Computed values

Zn7Hg2S3Te6 (Cm, No. 8) was studied in GGA-PBE, where its volume equals 27.6 Å³ per atom.